First-principles data

## gas-phase dissociation C3F8 → i-C3F7 + F, parent molecule: octafluoropropane
B2GP-PLYP-D3(BJ)//ωB97X-D3(BJ) results
remark: not checked against measurements
bond dissociation energy at 0 K: 4.88 eV

## gaseous C2F5I, name: pentafluoroiodoethane
ωB97M-V//ωB97X-D3(BJ) results
vertical ionization energy: 10.39 eV
adiabatic ionization energy: 10.12 eV

## polar orthorhombic (Pca21) Hf0.5Zr0.5O2 with Ca on 3.12% of the cation sites and compensating vacancies on 1.56% of the O sites, (001) film at +1% biaxial strain, one quasi-random Zr16Hf15CaO63 cell, single domain, axis 1 the long one and 3 along the polarization as counted from fluorite
PBEsol results
remark: not checked against measurements
elastic constant C44: 80 GPa
elastic constant C55: 73 GPa
elastic constant C66: 105 GPa

## silicon carbodiimide nitride (Si2CN4) (space group Aea2), arsenic substituting for carbon
HSE06 results
remark: a lower state may be missing; this method missed its lab check on levels
zero phonon line (electron capture at charge 0): 3.87 eV
relaxation energy (electron capture at charge 0): 0.75 eV
mean phonon energy (electron capture at charge 0): 95 meV
lower bound on the Huang Rhys factor (electron capture at charge 0): 7.9
classical barrier to nonradiative capture (electron capture at charge 0): 3.22 eV
emission peak if radiative (electron capture at charge 0): 3.12 eV

## wurtzite GaN alloyed with Y at 8.33% of the cation sites, ε = 0% (biaxial), (0001) film, Ga44Y4N48 SQS supercell, collective wurtzite-to-wurtzite inversion via the layered-hexagonal geometry
LDA results
spontaneous polarization (half the charge switched along c): 129.5 μC/cm²

## clean Si(001)-2×1 with rebonded SB steps, reaction AsH2C(CH3)3(g) → AsHC(CH3)3* + H* (dissociative adsorption) at the two atoms of the upper terrace's last dimer (bare Si and bare Si), 4.73 nm² cell
rev-vdW-DF2//r2SCAN+rVV10 results
remark: not checked against measurements; a bare dimer is flat rather than buckled in some state; other bonds change too; the steps were kept buckled, though a level form with spins is lower in some methods
adsorption energy before reaction (negative if bound): -1.44 eV

## elemental ruthenium (Ru) (space group P6_3/mmc), brittle cleavage along a (0001) sheet of Mg solutes occupying Ru lattice sites, magnesium sheet concentration 3.95/nm², equivalent to 1 in every 4 primitive planar cells, neutral supercell, split at an interlayer distance of 2.13 Å and then relaxed, Mg on the exposed face
r2SCAN results
work function (of the face with Mg): 4.45 eV

## SiH4 adsorbed on Si0.5Ge0.5(100), with OH on each dimer's Si and H on its Ge, on alternate sides of the row, coverage 0.82 per nm², intact
ωB97M-V//r2SCAN+rVV10 results
remark: not checked against measurements; one random arrangement of the alloy
adsorption energy (negative if bound): -0.35 eV

## a-InGaZnO (In:Ga:Zn = 5:1:6), In atom (neighbours O at 2.11, 2.13, 2.14, 2.14 and 2.33 Å; nearest metal Zn at 3.02 Å; 5.2 Å from the defect) at an O vacancy (charge +1; the missing O was bonded to 2 In and 1 Ga; nearest metals Ga at 1.6 Å, In at 2.0 Å, Zn at 3.2 Å, Zn at 3.3 Å and In at 3.3 Å)
HSE06 on r2SCAN geometries results
remark: not checked against measurements; a learned potential made the glass; this method's Ga and In couplings were 30 to 70% too small in two measured radicals; the isotropic part lacks core polarization; this form is never the stable one in HSE06
isotropic ¹¹⁵In hyperfine coupling: 21.5 MHz
principal ¹¹⁵In hyperfine value (smallest in size): 19.1 MHz
principal ¹¹⁵In hyperfine value (middle in size): 19.3 MHz
principal ¹¹⁵In hyperfine value (largest in size): 26.2 MHz

## dissociative electron attachment to gas-phase ClO2F yielding F⁻ and ClO2
PBE0-D3(BJ)//ωB97X-D3(BJ) results
remark: not checked against measurements
thermochemical threshold energy at 0 K: -1.16 eV

## reaction Mo((CH3)3CN)2(CH3NCH2)(N(CH3)2)* → Mo((CH3)3CN)2(N(CH3)2)* + CH3NCH2* on Mo(111)
rev-vdW-DF2 results
remark: this method puts whole depositions too far uphill
reaction energy (each species adsorbed separately): -1.24 eV

## PbZrO3 (space group Pbam), Y on Pb's site, on the 4h site with 8 O neighbours at a mean 2.73 Å
r2SCAN with HSE06 band edges results
remark: less sure for a partly filled d or f shell; the host's gap is unsure; the carriers probably lie mostly on the host's atoms; the carriers may be the host's own; this method missed its lab check
transition level above valence band (+1/-1): 3.56 eV
transition level below conduction band (+1/-1): 0.30 eV

## alpha-aluminum(III) oxide (space group R-3c), selenium substituting for oxygen, spin-polarized, total moment 0 μB at charge state +6 and 1 μB at charge state +5
DD-r2SCAN results
remark: it has rearranged away from the named sites; an unsure charge correction; one vibration describes it poorly; such values missed their lab check
Huang Rhys factor (charge +6, from the geometry of charge +5): 26
effective phonon energy (charge +6, along the +6/+5 configuration coordinate): 51 meV
Huang Rhys factor (charge +5, from the geometry of charge +6): 70
effective phonon energy (charge +5, along the +6/+5 configuration coordinate): 40 meV
emission width at 0 K (electron capture at charge +6): 0.74 eV

## cobalt metal (Co) (space group Fm-3m), nitrogen in an interstitial position, ferromagnetic, NH3 and H2 partial pressures of 1 bar each, assuming no compound formation
PBEsol on rescaled RPBE geometries results
remark: the same calculation in RPBE missed its lab check on heats of solution
log10 of the solubility in N atoms per host atom (100 °C): -7.1
log10 of the solubility in N atoms per host atom (400 °C): -3.4

## adsorbed Ta((CH3)3CN) fragment on the Si-terminated (10-12) facet of TaSi2
rev-vdW-DF2 results
net Bader charge on the adsorbate: -0.29 e
work function change on adsorption (one adsorbate per 1.53 nm²): -1.11 eV
highest harmonic wavenumber of the adsorbate: 3011 cm-1

## oxygen vacancy near the a-HfO2/a-In3GaZn2O8 interface, 1.4 Å into the amorphous HfO2 from interface 2, total charge 0, reaction: the O vacancy + H2 → 2 H on its cations
HSE06 results
remark: one path at one site in one model; not checked against measurements
energy of the initial state relative to the neutral site alone and H2 in the gas: 0.99 eV
energy of the transition state relative to the neutral site alone and H2 in the gas: 1.19 eV
energy of the final state relative to the neutral site alone and H2 in the gas: -0.11 eV

## the reaction SiF3* → SiF2* + F* on Co/Si-terminated CoSi(100)
RPBE//rev-vdW-DF2 results
remark: not checked against measurements
reaction energy (each species adsorbed separately): 0.53 eV

## gaseous WHCl4⁻, triplet, anion of: tetrachlorohydridotungsten
ωB97X-D3(BJ) results
Hirshfeld charge on the W atom: 0.29 e
Hirshfeld charge on the H atom: -0.09 e
Hirshfeld charge on each Cl atom: -0.30 e
Hirshfeld spin population on the W atom: 1.63
Hirshfeld spin population on the H atom: 0.03
Hirshfeld spin population on each Cl atom: 0.09

## conversion of adsorbed TaCl5 and adsorbed AlI2 into adsorbed TaCl4 and adsorbed AlClI2 on Al-terminated Al3Ta(110)
harmonic transition-state theory on rev-vdW-DF2 results
remark: this method missed its lab check on barriers; the program warned about an electronic state
log10 of the backward rate constant in s⁻¹ (300 °C, per site at unit coverages): -0.4

## ZnO (space group P63mc), wurtzite structure, in shear on (11-20) along [0001], other stresses relaxed
RPBE results
remark: the same calculation in r2SCAN missed its lab check; in r2SCAN an instability sets in before the peak
ideal shear strength (first peak of the true stress): 10.7 GPa

## SiO2 on Si3N4, N atom (bonded to 1 H at 1.03 Å and 3 Si at 1.81 to 2.06 Å; 4.8 Å from the defect's centre; 3.2 Å into the amorphous Si3N4 from the interface) at an N vacancy (charge +1; 5.8 Å into the amorphous Si3N4 from the interface) in a stack
HSE06 ΔSCF results
remark: atoms' shifts narrowly missed their lab check; one small model of the interface; atoms move off their sites
core-level N 1s binding-energy shift (relative to the mean line inside the amorphous Si3N4 without the defect): 2.54 eV

## aqueous conversion of [Fe(H2P2O7)(H2O)4]⁺ (octahedral, sextet, ligand bound by 2 phosphoryl O, protonated at phosphoryl O ×2) to [Fe(H2P2O7)(H2O)5]⁺ (octahedral, sextet, ligand bound by 1 phosphoryl O, protonated at phosphoryl O ×2), balanced by liquid water; ligand, in any protonation state: pyrophosphate
r2SCAN-D4/SMD//B3LYP-D4 with no outer waters results
remark: not checked against measurements
standard Gibbs energy change at 25 °C: 8.1 kJ/mol

## dissociative electron attachment to gas-phase MoHF yielding H⁻ and MoF
CCSD(T)//ωB97X-D3(BJ) results
remark: not checked against measurements
thermochemical threshold energy at 0 K: 1.84 eV

## wurtzite AlN (space group P63mc), C on N's site, net spin 0 μB at charge +5 and 1 μB at charge +4, in a metastable form at charge +4
HISS results
remark: it has rearranged away from the named sites; an unsure charge correction
mass-weighted displacement ΔQ between the charge states (+5/+4): 2.45 amu^½ Å
largest displacement of an atom between the charge states (+5/+4): 0.30 Å